Simulation summary

the reaction SiF* + H* → HF* + Si* on Co/Si-terminated CoSi(100); r2SCAN+rVV10//rev-vdW-DF2 (remark: the same calculation in rev-vdW-DF2 missed its lab check; the slab's lower magnetic state isn't used); activation barrier from the separately adsorbed reactants: 1.81 eV